DFT results

1. the reaction AlHBr* → AlBr* + H* on Al/Sc-terminated Al3Sc(111): RPBE//rev-vdW-DF2 (remark: this method puts whole depositions too far uphill) energy change of the surface reaction, each species adsorbed on its own -0.22 eV
2. reaction Ru(acac)* + O* → Ru(CH3C(O)CHC(CH2)O)* + OH* on Ru(0001), acac: acetylacetonate: optB88-vdW//rev-vdW-DF2 (remark: this method puts whole depositions too far uphill) energy change of the surface reaction, each species adsorbed on its own 0.13 eV
3. Mo(CH2CHCH2)(CO)2* → Mo(CO)2* + CH2CHCH2* on Mo(110): RPBE//rev-vdW-DF2 (remark: this method puts whole depositions too far uphill) energy change of the surface reaction, each species adsorbed on its own -0.19 eV
4. surface reaction Mo(NH3)Cl5(ads) → Mo(HCl)(NH2)Cl4(ads) on Mo/N-terminated β-Mo2N(001): RPBE//rev-vdW-DF2 (remark: this method puts whole depositions too far uphill) energy change of the surface reaction, each species adsorbed on its own 2.30 eV
5. the reaction cyclo[C(CCH2)CHCHCHCH]* → cyclo[C(CCH)CHCHCHCH]* + H* on Al/Ir-terminated IrAl(110): rev-vdW-DF2 (remark: not checked against measurements) energy change of the surface reaction, each species adsorbed on its own -0.01 eV
6. reaction of adsorbed SiF with adsorbed H to form adsorbed HF and adsorbed Si on iridium (111): rev-vdW-DF2 (remark: not checked against measurements) energy change of the surface reaction, each species adsorbed on its own 2.05 eV
7. the reaction CH4* → CH3* + H* on Al/Ni-terminated NiAl(110): rev-vdW-DF2 (remark: not checked against measurements) energy change of the surface reaction, each species adsorbed on its own 0.58 eV
8. otherwise hydrogen-covered 4H-SiC(11-20), reaction C2H4(g) → C2H4* (addition to dangling bonds; one C atom bonds to each site) at two top atoms that surface each other across a trough (bare Si and bare C), 1.07 nm² surface cell: RPBE//r²SCAN+rVV10 (remark: not checked against measurements) reaction energy ΔE, separated reactants → product -2.61 eV
9. Ta(C2H5)F4(a) + H(a) → TaF4(a) + C2H6(a) on Al3Ta(110) (Al-terminated): RPBE//rev-vdW-DF2 (remark: this method puts whole depositions too far uphill) energy change of the surface reaction, each species adsorbed on its own -1.09 eV
10. breakdown of CH3N(CH3)CH2CHCH2 already adsorbed on Al-terminated θ-CuAl2(001) into co-products N(CH3)2* and CH2CHCH2*: RPBE//rev-vdW-DF2 (remark: not checked against measurements) energy change of the surface reaction, each species adsorbed on its own -0.55 eV
11. the reaction SiCl2N(CH3)2* → N(CH3)2* + SiCl2* on Si-terminated MnP-type RhSi(011) (axes b < a < c): rev-vdW-DF2 (remark: not checked against measurements) energy change of the surface reaction, each species adsorbed on its own 0.25 eV
12. amorphous SiO2 with 4.1 OH per nm², reaction O-H* + HfI4 → O-HfI3* + HI at a full inhibitor layer of (dimethylamino)trimethylsilane (bound by SiMe3(NMe2) + H* → SiC3H9* + C2H7N; 2.8 per nm²), 1.45 nm² cell: rev-vdW-DF2//r²SCAN+rVV10 (remark: not checked against measurements; one patch of a glass that a learned potential made; the slab has a lower form) reaction energy from the separated reactants to the adsorbed products 1.49 eV, reaction energy between isolated reactants and isolated products 1.28 eV
13. CH3CH2OH* + Cl* → CH3CH2O* + HCl* step on the (111) surface of Rh: RPBE//rev-vdW-DF2 (remark: not checked against measurements) energy change of the surface reaction, each species adsorbed on its own 1.26 eV
14. cleavage of iodine from surface-bound NbI2, with NbI and I both staying adsorbed, on NbSi2(10-12) terminated by silicon: RPBE//rev-vdW-DF2 (remark: this method puts whole depositions too far uphill; the surface itself rearranges) energy change of the surface reaction, each species adsorbed on its own -0.37 eV
15. methyl-terminated OSG (SiCOH) with Me/Si = 1.0 (Si22C22O33H66 cell), reaction Si-O + HBr → Si-Br + H-O of one molecule with one Si-O bond, one typical bond, r = 1.63 Å, θ(Si–O–Si) = 148°, nearest neighbors of attacked Si: 3 O and 1 C, of leaving O: 2 Si: PBE0-D3(BJ) on r²SCAN+rVV10 geometries (remark: the same calculation in r2SCAN+rVV10 missed its lab check on reaction energies; the glass is a bond-switching model) energy of reaction from the separated gas molecule and glass, negative when energetically favored 0.43 eV
16. the reaction CH3Br* → CH3* + Br* on Si-terminated tetragonal WSi2(112): optB88-vdW//rev-vdW-DF2 (remark: not checked against measurements) energy change of the surface reaction, each species adsorbed on its own -2.39 eV
17. hydroxylated α-Al2O3(0001), with 15.3 bridging OH per nm², reaction O-H* + O-SiH2Cl* → (O)2SiH2* + HCl (later ligand exchange; following O-H* + SiH2Cl2 → O-SiH2Cl* + HCl; the grafted Si is bonded to one O of the surface), 1.37 nm² cell: RPBE//r²SCAN+rVV10 (remark: not checked against measurements) energy of reaction to the separated products 0.39 eV, reaction energy to the adsorbed products, before desorption 0.46 eV, desorption energy of the gaseous product -0.08 eV
18. bare copper(111), reaction Hf(NMe2)4 → Hf(NMe2)3* + NMe2* (Hf(NMe2)4 = tetrakis(dimethylamido)hafnium) at a full inhibitor layer of methanesulfonic acid (bound by MeSO3H → CH3SO3* + ½ H2; 5.4 per nm²), 1.48 nm² supercell: optB88-vdW//r²SCAN+rVV10 (remark: not checked against measurements; other bonds change too; the inhibitors move aside, over an unknown barrier; the reference layer relaxed to a lower form) reaction energy from the separated reactants to the adsorbed products 0.06 eV
19. bare W(110), etch step ClF3(g) → Cl (on 3 W) + F (on 1 W) + 2 F (each on 2 W) (ClF3 breaking its Cl-F bond), 1.13 nm² cell: RPBE//r²SCAN+rVV10 (remark: not checked against measurements) ΔE_rxn (separated reactants → product) -10.76 eV
20. cleavage of chlorine from surface-bound SiCl2N(CH3)2, with SiClN(CH3)2 and Cl both staying adsorbed, on NiSi2(111) terminated by silicon: rev-vdW-DF2 (remark: not checked against measurements) energy change of the surface reaction, each species adsorbed on its own -0.34 eV
21. clean TiN(100) slab, etch step CCl4(g) → CCl3 (on 2 Ti) + Cl (on 1 Ti), where the CCl3 is held only through its Cl, with no bond from its C to the surface (CCl4 breaking its C-Cl bond), 1.16 nm² surface cell: rev-vdW-DF2//r²SCAN+rVV10 (remark: not checked against measurements; a far lower form of the product probably exists) ΔE_rxn (separated reactants → product) -2.40 eV
22. decomposition of SiCl2I* into SiCl2* and I* over the Mo/Si-terminated (110) facet of MoSi2 in its tetragonal phase: optB88-vdW//rev-vdW-DF2 (remark: not checked against measurements) energy change of the surface reaction, each species adsorbed on its own 0.08 eV
23. amorphous Si3N4 with 4.3 NH2 and 4.3 NH per nm², etch step (*N)3SiF + H2O(g) → (*N)2SiF(OH) + *NH (H2O breaking the Si-N back bond), initial bond lengths at one Si site: Si–F 1.59 Å, Si–N 1.73, 1.76, 1.78 Å, cell area 1.16 nm²: RPBE//r²SCAN+rVV10 (remark: not checked against measurements; its edge-sharing tetrahedra may be unusually reactive; one patch of a glass that a learned potential made; one site of one small amorphous model; the surface is metastable, as it has a lower form) ΔE_rxn (separated reactants → product) -1.06 eV
24. InN(0001) surface with hydrogen adatoms, reaction H(g) + H* → H2(g) (abstraction by a radical) at a surface In atom, fractional H surface coverage 0.75, slab supercell with 1.30 nm² surface area per side: RPBE//r²SCAN+rVV10 (remark: not checked against measurements) energy of the separated products relative to the separated reactants -2.25 eV, product-complex energy relative to the separated reactants (products adsorbed, not yet desorbed) -2.23 eV, desorption energy of the gaseous product -0.02 eV
25. reaction Ir(acac)(CO)* → Ir(acac)* + CO* on Si-terminated IrSi(011) (axes b < a < c), acac: acetylacetonate: optB88-vdW//rev-vdW-DF2 (remark: this method puts whole depositions too far uphill) energy change of the surface reaction, each species adsorbed on its own 0.87 eV
26. elementary step cyclo[C(CH2CH3)(SiCl3)CHCHCHCH]* → cyclo[C(CH2CH3)(SiCl2)CHCHCHCH]* + Cl* on the Ni/Si-terminated NiSi(111) surface: r²SCAN+rVV10//rev-vdW-DF2 (remark: not checked against measurements) energy change of the surface reaction, each species adsorbed on its own -1.27 eV
27. clean Si(001)-(2×1) apart from the reaction site, reaction Cl* + H* → HCl(g) (recombinative desorption) at facing atoms of two dimer rows (Si-Cl and Si-H), 2.36 nm² surface cell: RPBE//r²SCAN+rVV10 (remark: not checked against measurements; a state with two lone dangling bonds may have a lower, spin-polarized form) energy of reaction to the separated products 1.94 eV, reaction energy to the adsorbed products, before desorption 1.89 eV, desorption energy of the gaseous product 0.05 eV
28. the reaction cyclo[CH2CH2CH2CH2CH2]* → cyclo[CH2CH2CH2CH2CH]* + H* on Co(0001): rev-vdW-DF2 (remark: not checked against measurements) energy change of the surface reaction, each species adsorbed on its own 0.00 eV
29. amorphous MoO3 slab with a surface OH density of 4.1 per nm², modeling the native oxide on molybdenum, reaction [C4H9O3P]H* + MoO2Cl2 → [C4H9O3P]MoO2Cl* + HCl at a full inhibitor layer of butylphosphonic acid (bound by BuPO3H2 + OH* → PC4H10O3* + H2O; 3.4 per nm²), less one molecule per cell,, 1.46 nm² supercell: rev-vdW-DF2//r²SCAN+rVV10 (remark: not checked against measurements; a structure isn't fully relaxed; one patch of a glass that a learned potential made; the reference layer relaxed to a lower form) reaction energy between isolated reactants and isolated products -0.04 eV
30. a-Ta2O5 slab with 4.7 surface OH per nm², reaction O-[C4H12NSi]* + HfCl4 → O-HfCl3* + [C4H12NSi]Cl at a full inhibitor layer of bis(dimethylamino)dimethylsilane (bound by SiMe2(NMe2)2 + H* → SiC4H12N* + C2H7N; 3.1 per nm²), less one molecule per cell,, 1.27 nm² supercell: HSE06-D3(BJ)//r²SCAN+rVV10 (remark: not checked against measurements; one patch of a glass that a learned potential made; other bonds change too; the slab has a lower form) reaction energy between isolated reactants and isolated products -0.82 eV
31. SiI4(a) → SiI3(a) + I(a) on the Si-terminated (111) face of TiSi2, Strukturbericht C54: optB88-vdW//rev-vdW-DF2 (remark: not checked against measurements) energy change of the surface reaction, each species adsorbed on its own -1.23 eV